Simulation summary

With HSE06 on r2SCAN+rVV10 geometries, we obtain for a free-standing (001) film of 6 cation layers cut from tetragonal (P42/nmc) Hf0.5Zr0.5O2 (indexed on a 3.6 × 3.6 × 5.2 Å cell, Hf and Zr in alternate planes, with 4 H2O taken up on each face per 26 Å² cell) (remark: not checked against measurements) a parent bulk phase energy with the monoclinic (P21/c) bulk set to zero of 124.3 meV per cation.